DFT results

| compound | case | method | remark | isotropic ¹¹⁵In hyperfine coupling a [MHz] | axial ¹¹⁵In hyperfine coupling b (A∥ = a + 2b) [MHz] |
|---|---|---|---|---|---|
| bixbyite indium oxide | (Ga$_{\mathrm{In}}$–C$_{\mathrm{O}}$) defect complex, charge +3, spin 1/2, on the In site with 6 O at a mean 2.19 Å, about C1 symmetry, nucleus: In with 5 O at 2.09 to 2.31 Å, 3.4 Å from the atom with the most spin | r2SCAN on HSE06 geometries | probably depends on the cell's size; the isotropic part lacks core polarization | 251 | 0.90 |